Computed values

formula & space group & system & functional & remark & result \\
\hline
Ag3AsO3 & R3c, No. 161 & - & r2SCAN+D4 & - & hole mass (harmonic mean over directions) 1.085 m_e \\
Mg2Zn5S7 & R3m, No. 160 & Ag incorporated on the Mg sublattice (Ag_Mg) (site 2 of 2), substituted fraction x = 1/6 & HSE06 & - & calculated widest gap near the Fermi level 3.311 eV; calculated gap between filled and empty levels 0.000 eV \\
Cs2AuBi & Cmcm, No. 63 & neutral Bi vacancy (V_Bi), 32-atom simulation cell & HSE06 & - & calculated widest gap near the Fermi level 0.929 eV; calculated gap between filled and empty levels 0.000 eV; largest spin moment on one atom 0.034 μB \\
Mn3Ir & Pm-3m, No. 221 & neutral Mn-on-Ir antisite (Mn_Ir), 32-atom cell, Mn-rich growth conditions & r2SCAN & - & defect formation energy 1.07 eV \\
Ni6In2SnSb & P-6m2, No. 187 & - & r2SCAN & - & density of states within about 0.2 eV of the Fermi level 0.576 states/eV per atom \\
ordered HfGe0.5Si0.5O4 & Cmmm, No. 65 & neutral O self-interstitial (O_i), 24-atom supercell, elemental reference states & r2SCAN & - & defect formation energy 1.25 eV \\
AlSeI & C2/m, No. 12 & - & r2SCAN-L & - & calculated widest gap near the Fermi level 2.078 eV; calculated gap between filled and empty levels 2.078 eV \\
Hf4GaC2Se & P-6m2, No. 187 & neutral Hf vacancy (V_Hf) (site 1 of 2), 32-atom supercell, elemental reference states & PBEsol & - & defect formation energy 4.50 eV \\
LaY2Sc3O9 & Cm, No. 8 & - & mBJ & doubtful & hole mass (harmonic mean over directions) 9.335 m_e \\
K4PbF6 & R-3c, No. 167 & neutral interstitial Cu atom (Cu_i), 44-atom simulation cell & PBEsol & - & largest shift of a host atom 3.213 Å \\
Rh3In2S2 & R-3m & - & AM05 & - & volume 17.4 Å³/atom \\
perovskite Ti3AlC & - & - & r2SCAN & - & density of states within about 0.4 eV of the Fermi level 0.648 states/eV per atom \\
Pt2Ni2Cu5Al & C2, No. 5 & Au incorporated on the Cu sublattice (Au_Cu) (next to 2 Al, 6 Cu, 2 Ni and 2 Pt), substituted fraction x = 1/15 & PBEsol & - & density of states within about 0.4 eV of the Fermi level 0.558 states/eV per atom \\
Ti2Al & P63/mmc & (10-10) surface, 11.7 Å film & r2SCAN & - & surface energy 2.40 J/m2 \\
CaOBr & C2/m, No. 12 & neutral Ca vacancy (V_Ca), 24-atom simulation cell & TM & - & net spin moment of the cell 2 μB; largest spin moment on one atom 0.303 μB \\
ZrTaCo3Ni & R3m, No. 160 & - & EAM (force field) & - & volume 13.3 Å³/atom \\